formula & system & functional & remark & result \\
\hline
In_Hf near the a-HfO$_2$/a-InGaZn$_4$O$_7$ interface & 0.6 Å deep in the a-HfO$_2$ layer measured from interface 2, bonded to 7 O & TASK & one site in one model; involves a charge at which the stack's own anions bond to each other; not converged with the cell's size; the same calculation in HSE06 missed its lab check & effective Hubbard correlation energy U of the defect at charge 0 -0.45 eV \\
interstitial hydrogen near the interface between Si$_3$N$_4$ and Si(001) & depth of 1.5 Å in amorphous Si$_3$N$_4$ from interface 2, 1 N neighbor(s) in charge state +1, 1 Si neighbor(s) in charge state -1 & r2SCAN meta-GGA & one site in one model; the H stays a proton, with its electrons on the stack's own atoms; its depth differs with its charge; the same calculation in HSE06 missed its lab check & effective Hubbard correlation energy U of the defect at charge 0 -1.14 eV \\
interstitial C near the interface of SiO2 on 4H-SiC(11-20) & 1.3 Å into the amorphous SiO2 from interface 2, bonded to 1 C + 1 H + 1 O + 1 Si at charge +2, bonded to 1 O + 2 Si at charge -2 & HSE06 hybrid DFT & one site in one model; includes a wider rearrangement of the stack; the defect moves or rebonds away from this site; this method missed its lab check & effective Hubbard correlation energy U of the defect at charge 0 4.17 eV; effective Hubbard correlation energy U of the defect at charge -1 -0.64 eV \\
V_O near the interfaces of a HfO$_2$/SiO$_2$ bilayer on Si(001) & 0.9 Å inside the amorphous HfO$_2$ layer from interface 3 (second SiO$_2$/HfO$_2$ boundary), 2 Hf and 1 Si neighbours bonded & HSE06 hybrid DFT & one site in one model; includes a wider rearrangement of the stack; its rebonding leaves an atom further out short of a bond; not converged with the cell's size; a lower structure may be missing; this method missed its lab check & effective Hubbard correlation energy U of the defect at charge +1 -2.14 eV \\